Ti₂Co₃Ir (R-3m) / r2SCAN-L (remark: doubtful: it includes the strain energy of another functional's geometry) / energy relative to the composition-weighted average of TiCo₂ and TiIr₂ in their Fd-3m forms: -42.16 meV per atom
Ti₂CoIr₃ (R-3m) / r²SCAN (remark: doubtful: the cell and its end members may not have kept one structure) / energy relative to the composition-weighted average of TiCo₂ and TiIr₂ in their Fd-3m forms: -62.67 meV per atom
TiCoIr (Imma) / vdW-DF2 (remark: doubtful: it includes the strain energy of another functional's geometry) / energy relative to the composition-weighted average of TiCo₂ and TiIr₂ in their Fd-3m forms: -61.67 meV per atom